Computed values

With DD-r2SCANH with spin-orbit coupling, we obtain for delafossite copper gallium oxide (space group R-3m) an excess of the least direct gap over the band gap by DD-r2SCANH of 1.30 eV.